First-principles data

SiH2Cl2 (space group Fdd2, No. 43); r2SCAN+rVV10; electron effective mass m*: 0.76 m0
Cs2ZnHfS4 (space group Fddd, No. 70); r2SCAN+rVV10; main component V_zz of the EFG tensor at Cs: 5.39 ×10²¹ V/m²; electric field gradient asymmetry η at the cesium nucleus: 0.47; Cs quadrupolar coupling constant C_Q (absolute value): 0.447 MHz; highest NQR transition frequency for Cs: 0.094 MHz; main component V_zz of the EFG tensor at Zn: -2.48 ×10²¹ V/m²; electric field gradient asymmetry η at the zinc nucleus: 0.07
Ba6Te5Se (space group C2/m, No. 12); r2SCAN+rVV10 shifted to the HSE06 gap; theoretical E_onset − E_g: 0.36 eV; direct-transition absorption onset at α = 10 × 10⁴ cm⁻¹: 2.91 eV; direct absorption coefficient at 589 nm: 0.00 per μm; photovoltaic efficiency limit of a 0.5 μm film from direct optical transitions: 7.5 %
SnTe5 (space group C2/m); HSE06; theoretical bandgap: 0.00 eV
CaAu2Ga2 (space group I4/mmm, No. 139); r2SCAN; imaginary part of the interband dielectric function at 3 eV: 5.4; imaginary part of the interband dielectric function at 5 eV: 7.6
Sc2Ni2Be (space group C2/c, No. 15); r2SCAN; unscreened Drude plasma energy: 3.36 eV; smallest principal Drude plasma energy ħω_p: 2.41 eV; lowest plasmon frequency: 14.17 eV; quasi-static Q_LSPR (−ε_1/ε_2) at 633 nm: 0.21; solar absorptance at zero transmittance: 38 %; daylight transmission at 10 nm thickness: 27 %
RhGa2Ge (space group Cmcm); r2SCAN; hyperbolic spectral bandwidth Δ(ħω): 0.06 eV; avg. Im ε_inter for λ from 800 to 2500 nm: 35
Rb2CdPu3O12 (space group P1, No. 1); r2SCAN; cell volume per atom: 18.4 Å^3/atom
Ba3PtIn2 (space group C2/c); r2SCAN; occupation n_5p per In atom: 2.9; occupied In 5p band center relative to the Fermi level: -1.46 eV
Ti12CuSn3 (space group Pmmm, No. 47); r2SCAN; occupation n_3d per Ti atom: 3.0; occupied Ti 3d band center relative to the Fermi level: -1.25 eV; occupation n_3d per Cu atom: 9.6; occupied Cu 3d band center relative to the Fermi level: -3.33 eV; occupation n_5s per Sn atom: 1.3; occupied Sn 5s band center relative to the Fermi level: -8.38 eV
SrLaAgSi3 (space group Fmmm, No. 69); r2SCAN; plasma energy ħω_p: 2.84 eV; root-mean-square Fermi velocity: 3.91 ×10⁵ m/s; electrical resistivity times electron MFP: 25.7 ×10⁻¹⁶ Ω m²; min. plasma freq.: 2.07 eV; ħω_p (max): 3.26 eV; best-axis ρλ: 19.6 ×10⁻¹⁶ Ω m²
MnSiTe3 (space group R-3); HSE06; theoretical bandgap: 0.00 eV
YPd2Ga (space group Pnma); r2SCAN; L* value: 77; CIELAB a*: 2; b* coordinate in CIELAB colour space: 2; metric chroma C*_ab: 3
Eu3Rh (space group Pnma, No. 62); r2SCAN; bulk modulus B: 31 GPa
AgBiSnSe4 (space group Imma, No. 74); r2SCAN+rVV10; first-neighbor distance r(Ag–Se): 2.62 Å; first-neighbor distance r(Sn–Se): 2.68 Å; first-neighbor distance r(Bi–Se): 2.91 Å
KCaUCl6 (space group P-31c, No. 163); r2SCAN+U; E above hull: 33 meV/atom; mass per unit volume: 2.96 g/cm3
Ba2SrIr (space group Immm, No. 71); r2SCAN+rVV10; bulk modulus B: 15 GPa
NiPd4 (space group I4/mmm, No. 139); r2SCAN; occupation n_3d per Ni atom: 8.7; occupied Ni 3d band center relative to the Fermi level: -2.18 eV; occupation n_4d per Pd atom: 9.3; occupied Pd 4d band center relative to the Fermi level: -2.68 eV
CsCoUSe3 (space group P21/m, No. 11); r2SCAN+rVV10; highest spin moment in any atom-centred sphere: 2.18 μB
K6CoS4 (space group P63mc, No. 186); r2SCAN+rVV10; hydrostatic pressure coefficient of the energy gap: 41.9 meV/GPa; theoretical dE_g/d ln V: -1.12 eV; theoretical a_V (lowest direct gap): -1.15 eV; volume scaling exponent of the magnetic moment: 0.02; bulk modulus: 26.7 GPa
Mg8IrPd2 (space group Immm, No. 71); r2SCAN; mean atoms-in-molecules (AIM) charge on Mg: 1.47 e; mean atoms-in-molecules (AIM) charge on Ir: -4.92 e; mean atoms-in-molecules (AIM) charge on Pd: -3.43 e
Y3Cu4Ge2Si2 (space group Immm); r2SCAN; Y 4d partial density of states at the Fermi level per eV per Y atom: 0.33; Cu 3d partial density of states at the Fermi level per eV per Cu atom: 0.083; Ge 4s partial density of states at the Fermi level per eV per Ge atom: 0.015; Ge 4p partial density of states at the Fermi level per eV per Ge atom: 0.25; Si 3p partial density of states at the Fermi level per eV per Si atom: 0.10
LiNbBr6 (space group R-3); r2SCAN+rVV10; cell volume per atom: 27.3 Å^3/atom
triplite lithium copper fluorosulfate; r2SCAN+U; formation energy: -1.79 eV/atom